DFT results

Formula & Space group & Case & Functional & Remark & VBM depth below vacuum [eV] \\
\hline
W2MoS6 & Cm & sheet, 1 layer & HSE06@PBE & - & 5.96 \\
SnSb2Te4 & - & titanium dopant on an antimony site in a sheet, on 1 of 8 sublattice sites & DFT (r2SCAN) & doubtful: the run may have ended in a false, metastable or unconverged electronic or spin state & 4.45 \\